DFT results

Task: estimate the TM result for the (11-20) surface plane of rhombohedral KBiTe2 (potassium bismuth telluride) (R-3m) (d_slab = 9.0 Å) (remark: doubtful: it includes the strain energy of another functional's geometry).
Answer: surface energy σ 0.3 J m⁻²

Q: What does PET-MAD-S 1.6 (machine-learned potential) give for tetragonal Ta2S (tantalum sulfide) (P4/nmm) (remark: doubtful: it includes the strain energy of another functional's geometry)?
A: The heat of formation is -0.7 eV per atom.

Task: estimate the vdW-DF result for a Rh_Bi center in anti-ThCr2Si2-type BiLa2O2 (1 of 5 replaced).
Answer: density of states N(E) averaged over approximately E_F ± 0.4 eV 0.197 states/eV per atom

Task: estimate the TASK result for an Ir_V center (site 1 of 2) in VInO4-I (1 of 4 replaced).
Answer: total spin moment per cell 2 Bohr magnetons and largest local spin magnetic moment μ_spin 1.119 Bohr magnetons